[PBEsol] Ta₄Nb₄Mo intermetallic, (110)-cut slab, about 14 Å thick (on the ordered crystal's own axes): lattice constant a = 3.244 Å, lattice constant b = 13.85 Å, mean distance to the nearest neighbour = 2.755 Å, height between the outermost atoms = 11.44 Å